β-Si3N4(10-10) (NH2: 4.5 nm⁻², NH: 4.5 nm⁻²), band of the symmetric N-H stretch of NH2 bonded to Si (2 modes per cell) at the reacting site after the step N-H* + HfCl4 → N-HfCl3* + HCl, 1.3 nm² surface cell by PBEsol (remark: not checked against measurements; the product may have lower forms) => IR intensity per cell with the field normal to the surface 5.8 km/mol
hydroxylated (101) face of α-cristobalite SiO2 with 4.9 OH nm⁻² present as single silanols, band of the Ge-O stretch of OH bonded to Ge (one mode per cell) at the reacting site before the step Ge-O-H* + HfCl4 → Ge-O-HfCl3* + HCl (earlier: GeCl4 binds at O-H and loses Cl as HCl, then H2O replaces the grafted group's Cl with OH, releasing HCl (three times)), 1.6 nm² surface cell by rev-vdW-DF2 (remark: not checked against measurements) => IR intensity per cell with the field normal to the surface 0.2 km/mol
hydroxylated α-Al2O3(0001) surface with 15.3 bridging OH groups per nm², band of the rock of CH3 bonded to N (the 3rd highest in wavenumber of 3 such; 2 modes per cell) at the reacting site before the step O-H* + O-SiMe2(NMe2)* → (O)2SiMe2* + HNMe2 (earlier: SiMe2(NMe2)2 binds at O-H and loses NMe2 as HNMe2), 1.4 nm² surface cell by r2SCAN+rVV10 (remark: not checked against measurements) => IR intensity per cell with the field normal to the surface 0.0 km/mol
adsorbate-free Ru(0001), band of the Ru-C stretch of CH bonded to two C and Ru (one mode per cell) at the reacting site after the step RuCp2 → C10H9Ru* + H* (RuCp2 dissociates at a C-H bond of a ring), 1.0 nm² surface cell by r2SCAN+rVV10 (remark: not checked against measurements; the product may have lower forms) => IR intensity per cell with the field normal to the surface 0.1 km/mol
clean p(2×2)-reconstructed Si(100) surface with asymmetric dimers, band of the Hf-Cl stretch of Cl bonded to Hf (the higher in wavenumber of 2 such; one mode per cell) at the reacting site before the step HfCl3* → HfCl2* + Cl* (earlier: HfCl4 dissociates at its bond to Cl), 1.2 nm² surface cell by PBEsol (remark: not checked against measurements) => IR intensity per cell with the field normal to the surface 18 km/mol
amorphous InGaZnO4 with a surface OH density of 6.9 nm⁻², band of the Ga-O stretch of OH bonded to Ga (one mode per cell) at the reacting site before the step O-H* + Si2Cl6 → O-Si(SiCl3)Cl2* + HCl (SiCl3 = trichlorosilyl), 1.2 nm² surface cell by rev-vdW-DF2 (remark: not checked against measurements; one small patch, and a learned potential made the glass) => IR intensity per cell with the field normal to the surface 21 km/mol
bare GaN(10-10), band of the torsion of CH3 bonded to Si (one mode per cell) at the reacting site after the step SiMe3(NMe2) → SiMe3* + NMe2*, 1.0 nm² cell by PBEsol (remark: not checked against measurements; the product may have lower forms) => IR intensity per cell with the field normal to the surface 0.0 km/mol